Simulation summary

[DFT (r2SCAN)] SnZnSSe, In substituting for Zn in a sheet, 1 in 9 (remark: doubtful): M_tot per cell = 0.500 μ_B, largest on-site spin moment = 0.058 μ_B
[AM05] Al3In5P7As (R3m, rhombohedral), neutral indium vacancy (site 2 of 5), simulation box of 64 atoms (remark: doubtful): M_tot per cell = 1.051 μ_B
[DFT (LDA)] rhombohedral TaBiBa2O6, substitutional palladium on the bismuth site, sublattice concentration 1/4 (remark: doubtful): M_tot per cell = 0.337 μ_B, largest on-site spin moment = 0.232 μ_B
[DFT (LDA)] Al5In3PAs7 (Pm, monoclinic), neutral indium vacancy (site 2 of 3), simulation box of 32 atoms (remark: doubtful: the moment doesn't fit the electron count, so bands are partly filled on this k-mesh): M_tot per cell = 0.694 μ_B, largest on-site spin moment = 0.120 μ_B